Calculated properties

* Cl on O's site in amorphous InGaZnO4, at an O site originally bonded to Ga at 1.83 Å, Zn at 1.93 Å, Zn at 1.96 Å: DD-PBE0 (remark: a learned potential made the glass; not checked against measurements; one site in one model; includes a lasting rearrangement of the glass) Fermi level, counted upwards from the conduction band minimum, at which the ion takes two electrons and parts into a neutral O vacancy and a distant ion (charge +1) 0.82 eV